{"formula": "gas-phase reaction TiCp2Me2 + HF → TiCp2MeF + CH4", "xc": "PBE0-D3(BJ)", "size of the imaginary frequency along the reaction coordinate at the transition state [cm⁻¹]": 514, "F-H distance of the breaking bond at the TS [angstrom]": 1.098, "Ti-C distance of the breaking bond at the TS [angstrom]": 2.387, "C-H distance of the forming bond at the TS [angstrom]": 1.425, "Ti-F distance of the forming bond at the TS [angstrom]": 2.480}
{"formula": "the gas-phase reaction SiCl3OC(CH3)(CHC(CH3)(O)) → CH3CCC(CH3)O + SiCl3OH", "xc": "PBE0-D3(BJ)", "imaginary-mode wavenumber at the first-order saddle point, sign dropped [cm⁻¹]": 1327, "length of the breaking C-H bond in the transition state [angstrom]": 1.222, "length of the breaking C-O bond in the transition state [angstrom]": 2.179, "length of the forming O-H bond in the transition state [angstrom]": 1.462}
{"formula": "the gas-phase reaction NiF2 + H2 → NiHF + HF", "xc": "PBE0-D3(BJ)", "size of the imaginary frequency along the reaction coordinate at the transition state [cm⁻¹]": 737, "interatomic distance of the breaking hydrogen-hydrogen bond in the transition structure [angstrom]": 1.124, "Ni-F distance of the breaking bond at the TS [angstrom]": 1.980, "F-H distance of the forming bond at the TS [angstrom]": 1.107, "Ni-H distance of the forming bond at the TS [angstrom]": 1.641}
{"formula": "gas-phase reaction SnCl3(NHEt) → SnHCl3 + HN=CHMe", "xc": "PBE0-D3(BJ)", "size of the imaginary frequency along the reaction coordinate at the transition state [cm⁻¹]": 835, "C-H distance of the breaking bond at the TS [angstrom]": 1.764, "Sn-N distance of the breaking bond at the TS [angstrom]": 2.138, "Sn-H distance of the forming bond at the TS [angstrom]": 1.890}
{"formula": "gas-phase reaction Ag(NEtMe) → Ag(NHMe) + C2H4", "xc": "PBE0-D3(BJ)", "size of the imaginary frequency along the reaction coordinate at the transition state [cm⁻¹]": 1904, "C-H distance of the breaking bond at the TS [angstrom]": 1.494, "N-C distance of the breaking bond at the TS [angstrom]": 1.520, "N-H distance of the forming bond at the TS [angstrom]": 1.252}
{"formula": "gas-phase reaction Ti(NMe2)3(NEt2) → Ti(NHEt)(NMe2)3 + C2H4", "xc": "PBE0-D3(BJ)", "size of the imaginary frequency along the reaction coordinate at the transition state [cm⁻¹]": 885, "C-H distance of the breaking bond at the TS [angstrom]": 1.717, "N-C distance of the breaking bond at the TS [angstrom]": 1.544, "N-H distance of the forming bond at the TS [angstrom]": 1.143}
{"formula": "gas-phase reaction AsH2(OMe) → AsH + MeOH", "xc": "PBE0-D3(BJ)", "size of the imaginary frequency along the reaction coordinate at the transition state [cm⁻¹]": 1500, "As-H distance of the breaking bond at the TS [angstrom]": 1.663, "As-O distance of the breaking bond at the TS [angstrom]": 2.015, "O-H distance of the forming bond at the TS [angstrom]": 1.266}
{"formula": "the gas-phase reaction Ru(thd)2(CO)2 + NH3 → Ru(NH2)(thd)(CO)2 + Hthd", "case": "thd: 2,2,6,6-tetramethyl-3,5-heptanedionato", "xc": "PBE0-D3(BJ)", "size of the imaginary frequency along the reaction coordinate at the transition state [cm⁻¹]": 162, "N-H distance of the breaking bond at the TS [angstrom]": 1.747, "Ru-O distance of the breaking bond at the TS [angstrom]": 2.230, "O-H distance of the forming bond at the TS [angstrom]": 1.032, "Ru-N distance of the forming bond at the TS [angstrom]": 2.040}
{"formula": "the gas-phase reaction Ni(tmeda)Cl2 → Ni(CH3N(CH2)CH2CH2N(CH3)CH3)Cl + HCl", "case": "tmeda: tetramethylethylenediamine", "xc": "PBE0-D3(BJ)", "remark": "a bond opens before this saddle, over an unknown barrier", "imaginary-mode wavenumber at the first-order saddle point, sign dropped [cm⁻¹]": 219, "length of the breaking C-H bond in the transition state [angstrom]": 1.618, "length of the breaking Ni-Cl bond in the transition state [angstrom]": 3.282, "length of the forming Cl-H bond in the transition state [angstrom]": 1.451}
{"formula": "gas-phase reaction GeCl3(OEt) → GeCl3(OH) + C2H4", "xc": "PBE0-D3(BJ)", "size of the imaginary frequency along the reaction coordinate at the transition state [cm⁻¹]": 1552, "C-H distance of the breaking bond at the TS [angstrom]": 1.292, "O-C distance of the breaking bond at the TS [angstrom]": 2.061, "O-H distance of the forming bond at the TS [angstrom]": 1.393}
{"formula": "gas-phase reaction ZrEtCl3 → ZrHCl3 + C2H4", "xc": "PBE0-D3(BJ)", "size of the imaginary frequency along the reaction coordinate at the transition state [cm⁻¹]": 125, "C-H distance of the breaking bond at the TS [angstrom]": 1.941, "Zr-C distance of the breaking bond at the TS [angstrom]": 2.581, "Zr-H distance of the forming bond at the TS [angstrom]": 1.841}
{"formula": "gas-phase reaction SiBr2(CH3)2 → SiBr(CH2)(CH3) + HBr", "xc": "PBE0-D3(BJ)", "imaginary-mode wavenumber at the first-order saddle point, sign dropped [cm⁻¹]": 429, "length of the breaking C-H bond in the transition state [angstrom]": 1.503, "length of the breaking Si-Br bond in the transition state [angstrom]": 3.557, "length of the forming Br-H bond in the transition state [angstrom]": 1.649}
{"formula": "the gas-phase reaction SbH2(OMe) → SbH + MeOH", "xc": "PBE0-D3(BJ)", "size of the imaginary frequency along the reaction coordinate at the transition state [cm⁻¹]": 1496, "Sb-H distance of the breaking bond at the TS [angstrom]": 1.815, "Sb-O distance of the breaking bond at the TS [angstrom]": 2.171, "O-H distance of the forming bond at the TS [angstrom]": 1.355}
{"formula": "gas-phase reaction VCp2 + H2O → VCp(OH) + CpH", "xc": "PBE0-D3(BJ)", "size of the imaginary frequency along the reaction coordinate at the transition state [cm⁻¹]": 946, "O-H distance of the breaking bond at the TS [angstrom]": 1.375, "V-C distance of the breaking bond at the TS [angstrom]": 3.130, "C-H distance of the forming bond at the TS [angstrom]": 1.275, "V-O distance of the forming bond at the TS [angstrom]": 1.982}
{"formula": "gas-phase reaction BiH2(NiPr2) → BiH2(NHiPr) + propene", "xc": "PBE0-D3(BJ)", "size of the imaginary frequency along the reaction coordinate at the transition state [cm⁻¹]": 1329, "C-H distance of the breaking bond at the TS [angstrom]": 1.622, "N-C distance of the breaking bond at the TS [angstrom]": 1.598, "N-H distance of the forming bond at the TS [angstrom]": 1.172}
{"formula": "gas-phase reaction Ti(OMe)3(OEt) → TiH(OMe)3 + MeCHO", "xc": "PBE0-D3(BJ)", "size of the imaginary frequency along the reaction coordinate at the transition state [cm⁻¹]": 117, "C-H distance of the breaking bond at the TS [angstrom]": 2.133, "Ti-O distance of the breaking bond at the TS [angstrom]": 2.533, "Ti-H distance of the forming bond at the TS [angstrom]": 1.740}
{"formula": "gas-phase reaction Si2H6 + HF → SiH2(SiH3)F + H2", "xc": "PBE0-D3(BJ)", "size of the imaginary frequency along the reaction coordinate at the transition state [cm⁻¹]": 1114, "F-H distance of the breaking bond at the TS [angstrom]": 1.232, "Si-H distance of the breaking bond at the TS [angstrom]": 1.702, "internuclear distance of the partially formed H-H bond in the activated complex [angstrom]": 0.953, "Si-F distance of the forming bond at the TS [angstrom]": 1.973}
{"formula": "gas-phase reaction Hf(nBu)(NMe2)3 → HfH(NMe2)3 + C4H8", "case": "C4H8: 1-butene", "xc": "PBE0-D3(BJ)", "size of the imaginary frequency along the reaction coordinate at the transition state [cm⁻¹]": 155, "C-H distance of the breaking bond at the TS [angstrom]": 1.948, "Hf-C distance of the breaking bond at the TS [angstrom]": 2.543, "Hf-H distance of the forming bond at the TS [angstrom]": 1.902}
{"formula": "the gas-phase reaction Ba(OiPr)2 → Ba(OH)(OiPr) + propene", "xc": "PBE0-D3(BJ)", "size of the imaginary frequency along the reaction coordinate at the transition state [cm⁻¹]": 1086, "C-H distance of the breaking bond at the TS [angstrom]": 1.641, "O-C distance of the breaking bond at the TS [angstrom]": 1.514, "O-H distance of the forming bond at the TS [angstrom]": 1.098}
{"formula": "gas-phase reaction Ru(EtCp)Me(CO)2 + H2 → RuHMe(CO)2 + EtCpH", "xc": "PBE0-D3(BJ)", "size of the imaginary frequency along the reaction coordinate at the transition state [cm⁻¹]": 1449, "interatomic distance of the breaking hydrogen-hydrogen bond in the transition structure [angstrom]": 1.105, "Ru-C distance of the breaking bond at the TS [angstrom]": 3.244, "C-H distance of the forming bond at the TS [angstrom]": 1.359, "Ru-H distance of the forming bond at the TS [angstrom]": 1.745}
{"formula": "gas-phase reaction Al(CH3)3 → Al(CH2)(CH3) + CH4", "xc": "PBE0-D3(BJ)", "imaginary-mode wavenumber at the first-order saddle point, sign dropped [cm⁻¹]": 1344, "length of the breaking C-H bond in the transition state [angstrom]": 1.65, "length of the breaking Al-C bond in the transition state [angstrom]": 2.191, "length of the forming C-H bond in the transition state [angstrom]": 1.356}
{"formula": "the gas-phase reaction Ir(EtCp)(chd) + H2 → IrH(chd) + EtCpH", "case": "chd: 1,3-cyclohexadiene", "xc": "PBE0-D3(BJ)", "size of the imaginary frequency along the reaction coordinate at the transition state [cm⁻¹]": 620, "interatomic distance of the breaking hydrogen-hydrogen bond in the transition structure [angstrom]": 1.933, "Ir-C distance of the breaking bond at the TS [angstrom]": 2.408, "C-H distance of the forming bond at the TS [angstrom]": 1.714, "Ir-H distance of the forming bond at the TS [angstrom]": 1.583}
{"formula": "gas-phase reaction BH2N(C(CH3)(NCH(CH3)2))(CH(CH3)2) → CH3CH(CH3)NC(CH3)NC(CH3)CH3 + BH3", "xc": "PBE0-D3(BJ)", "imaginary-mode wavenumber at the first-order saddle point, sign dropped [cm⁻¹]": 383, "length of the breaking C-H bond in the transition state [angstrom]": 1.751, "length of the breaking B-N bond in the transition state [angstrom]": 2.868, "length of the forming B-H bond in the transition state [angstrom]": 1.262}
{"formula": "gas-phase reaction Si2Cl6 + NH3 → SiCl3(NH2) + SiHCl3", "xc": "PBE0-D3(BJ)", "size of the imaginary frequency along the reaction coordinate at the transition state [cm⁻¹]": 252, "N-H distance of the breaking bond at the TS [angstrom]": 1.079, "interatomic distance of the breaking silicon-silicon bond in the transition structure [angstrom]": 3.225, "Si-H distance of the forming bond at the TS [angstrom]": 2.186, "Si-N distance of the forming bond at the TS [angstrom]": 1.845}
{"formula": "the gas-phase reaction SnH3(vinyl) → SnH2 + C2H4", "xc": "PBE0-D3(BJ)", "size of the imaginary frequency along the reaction coordinate at the transition state [cm⁻¹]": 1096, "Sn-H distance of the breaking bond at the TS [angstrom]": 1.853, "Sn-C distance of the breaking bond at the TS [angstrom]": 2.171, "C-H distance of the forming bond at the TS [angstrom]": 1.641}
{"formula": "the gas-phase reaction RhCp(CO)2 + NH3 → Rh(NH2)(CO)2 + CpH", "xc": "PBE0-D3(BJ)", "size of the imaginary frequency along the reaction coordinate at the transition state [cm⁻¹]": 342, "N-H distance of the breaking bond at the TS [angstrom]": 1.635, "Rh-C distance of the breaking bond at the TS [angstrom]": 3.222, "C-H distance of the forming bond at the TS [angstrom]": 1.188, "Rh-N distance of the forming bond at the TS [angstrom]": 2.052}
{"formula": "gas-phase reaction AsH2(NEt2) → AsH2(NHEt) + C2H4", "xc": "PBE0-D3(BJ)", "size of the imaginary frequency along the reaction coordinate at the transition state [cm⁻¹]": 1158, "C-H distance of the breaking bond at the TS [angstrom]": 1.696, "N-C distance of the breaking bond at the TS [angstrom]": 1.573, "N-H distance of the forming bond at the TS [angstrom]": 1.150}
{"formula": "gas-phase reaction Ti(NMe2)3(OEt) → Ti(NMe2)3(OH) + C2H4", "xc": "PBE0-D3(BJ)", "size of the imaginary frequency along the reaction coordinate at the transition state [cm⁻¹]": 1836, "C-H distance of the breaking bond at the TS [angstrom]": 1.485, "O-C distance of the breaking bond at the TS [angstrom]": 1.770, "O-H distance of the forming bond at the TS [angstrom]": 1.187}
{"formula": "gas-phase reaction SnMe3(OiPr) → SnMe3(OH) + propene", "xc": "PBE0-D3(BJ)", "size of the imaginary frequency along the reaction coordinate at the transition state [cm⁻¹]": 1600, "C-H distance of the breaking bond at the TS [angstrom]": 1.527, "O-C distance of the breaking bond at the TS [angstrom]": 1.728, "O-H distance of the forming bond at the TS [angstrom]": 1.149}
{"formula": "gas-phase reaction ZnMe(OiPr) → ZnHMe + Me2CO", "xc": "PBE0-D3(BJ)", "size of the imaginary frequency along the reaction coordinate at the transition state [cm⁻¹]": 552, "C-H distance of the breaking bond at the TS [angstrom]": 1.680, "Zn-O distance of the breaking bond at the TS [angstrom]": 2.036, "Zn-H distance of the forming bond at the TS [angstrom]": 1.645}
{"formula": "the gas-phase reaction Si(NMe2)3(StBu) → Si(NMe2)3(SH) + Me2C=CH2", "xc": "PBE0-D3(BJ)", "size of the imaginary frequency along the reaction coordinate at the transition state [cm⁻¹]": 990, "C-H distance of the breaking bond at the TS [angstrom]": 1.199, "S-C distance of the breaking bond at the TS [angstrom]": 2.920, "S-H distance of the forming bond at the TS [angstrom]": 1.987}
{"formula": "gas-phase reaction BiBr3 + H2O → BiBr2(OH) + HBr", "xc": "ωB97M-V", "size of the imaginary frequency along the reaction coordinate at the transition state [cm⁻¹]": 453, "O-H distance of the breaking bond at the TS [angstrom]": 1.404, "Bi-Br distance of the breaking bond at the TS [angstrom]": 3.306, "Br-H distance of the forming bond at the TS [angstrom]": 1.561, "Bi-O distance of the forming bond at the TS [angstrom]": 2.117}